Simulation summary

* Co2Ir (P-3m1), Ni-on-Co substitution (NiCo) (site 4 of 4), 12.5% Ni doping: DFT (PBEsol) (remark: not the ground state) DOS near E_F (about ±0.4 eV) 1.143 states/eV per atom, spin polarization near the Fermi level -19.88 %, total spin moment per cell 12.82 μB, max. atomic spin moment m_s 1.754 μB
* As4Ca2NbNi3 (P-4m2), neutral As vacancy defect (VAs) (site 3 of 3), cell size N_atoms = 30: HSE06 hybrid DFT DOS near E_F (about ±0.4 eV) 0.397 states/eV per atom
* Mg3Y3AuAgCu (P3), neutral Au-on-Y antisite, 27-atom cell: r2SCAN meta-GGA DOS near E_F (about ±0.4 eV) 0.702 states/eV per atom
* WIr2In (P4/mmm): DFT (PBEsol) DOS near E_F (about ±0.4 eV) 0.474 states/eV per atom
* FeGaMn (I4mm), neutral Mn-on-Ga antisite (MnGa), cell size N_atoms = 27: DFT (PBEsol) (remark: doubtful: the cells may be in different spin or electronic states, so their differences needn't come from the stated change) DOS near E_F (about ±0.4 eV) 0.859 states/eV per atom, spin polarization near the Fermi level 2.91 %, total spin moment per cell 3.906 μB
* NiSi8Ti5Zr2 (Pm), neutral Zr vacancy defect (VZr) (5-fold site), cell size N_atoms = 32: DFT (PBEsol) DOS near E_F (about ±0.4 eV) 0.582 states/eV per atom
* Cr2O8SrY (I-4m2): r²SCAN+rVV10 DOS near E_F (about ±0.4 eV) 0.363 states/eV per atom, spin polarization near the Fermi level 95.90 %, max. atomic spin moment m_s 0.481 μB
* AlC3Ta2Zr2 (P3m1): r2SCAN meta-GGA DOS near E_F (about ±0.4 eV) 0.314 states/eV per atom
* Br2Cs2I4Nb (I4/mmm), neutral Nb vacancy defect (VNb), cell size N_atoms = 36: HSE03 DOS near E_F (about ±0.4 eV) 0.446 states/eV per atom
* CrNb2V (C2): r2SCAN meta-GGA DOS near E_F (about ±0.4 eV) 1.027 states/eV per atom, VRH shear modulus G 43.96 GPa, Hill Young's modulus E_H 122.6 GPa, ΔH_mix relative to V3Cr (Immm) and Nb3Cr (Immm) 28.81 meV per atom, isotropic Poisson ratio (VRH) 0.394, isotropic aggregate V_P 5.652 km s⁻¹
* Ta2Ti (I4/mmm), Sn-on-Ta substitution (SnTa), substitution level 1/18: BLYP DOS near E_F (about ±0.4 eV) 1.442 states/eV per atom
* CrGaPt6 (P4/mmm), Mn-on-Ga substitution (MnGa), substitution level 1/4: DFT (PBEsol) DOS near E_F (about ±0.4 eV) 0.921 states/eV per atom, spin polarization near the Fermi level 45.15 %, total spin moment per cell 13.86 μB, max. atomic spin moment m_s 3.791 μB
* AuIr5Zn6 (Immm), neutral Au-on-Ir antisite (AuIr) (site 1 of 3), cell size N_atoms = 24: EV93 DOS near E_F (about ±0.4 eV) 0.383 states/eV per atom
* Ge2Ti2V (P4/mbm), neutral Ge-on-vanadium antisite (Ge_V), cell size N_atoms = 30: HISS DOS near E_F (about ±0.4 eV) 0.356 states/eV per atom
* CuSe4Ta4Te4 (I-4m2), neutral B in an interstitial position (B_i), cell size N_atoms = 26: AM05 DOS near E_F (about ±0.4 eV) 0.409 states/eV per atom
* AlCuTi6 (P-6m2): DFT (PBEsol) DOS near E_F (about ±0.4 eV) 1.279 states/eV per atom
* Ba2TiFeO6 (Fm-3m), neutral Fe vacancy, 40-atom cell: DFT (PBEsol) DOS near E_F (about ±0.4 eV) 0.270 states/eV per atom, spin polarization near the Fermi level -14.88 %, total spin moment per cell 7.227 μB, max. atomic spin moment m_s 2.026 μB
* Fr2KRuF6 (Fm-3m), neutral Ru interstitial, 30-atom cell: DFT (PBEsol) DOS near E_F (about ±0.4 eV) 0.505 states/eV per atom, spin polarization near the Fermi level -61.34 %, total spin moment per cell 5 μB, max. atomic spin moment m_s 2.145 μB
* BaSi2 (P6/mmm), K substituting for Ba, 1 in 12: N12 DOS near E_F (about ±0.4 eV) 0.479 states/eV per atom
* CoGeNi3Si3 (R3), Sn-on-Ge substitution (SnGe), substitution level 1/4: TM DOS near E_F (about ±0.4 eV) 0.362 states/eV per atom
* BiGe2InTe5 (P3m1): DFT-LDA DOS near E_F (about ±0.4 eV) 0.312 states/eV per atom
* MgO4V2 (I41/amd), Pt-on-vanadium substitution (Pt_V), substitution level 1/8: r2SCAN meta-GGA DOS near E_F (about ±0.4 eV) 0.279 states/eV per atom, spin polarization near the Fermi level 44.65 %, total spin moment per cell 3 μB, max. atomic spin moment m_s 1.722 μB
* Pd5Ti3 (P4/mmm), Cd-on-Ti substitution (CdTi) (next to 9 Pd and 5 Ti), 8.33% Cd doping: HISS DOS near E_F (about ±0.4 eV) 0.402 states/eV per atom
* orthorhombic LaO3Ti, Sc-on-La substitution (ScLa), substitution level 1/8: DFT (PBEsol) DOS near E_F (about ±0.4 eV) 0.508 states/eV per atom